DFT results

bare W(110), surface W atom (bonded to 10 W, and to N and C of the adsorbate; 0.1 Å above the adsorbate-free surface's top heavy atom) beside intact adsorbed 1,2,4-triazole, coverage 0.88 per nm² | RPBE ΔSCF on r2SCAN+rVV10 geometries (remark: its lab check passed, but had no case like this) | binding energy of the W 4f7/2 photoemission line (zero at the Fermi level, calibrated using one measured line): 31.47 eV | W 4f7/2 relative binding energy (substrate line set to zero): 0.08 eV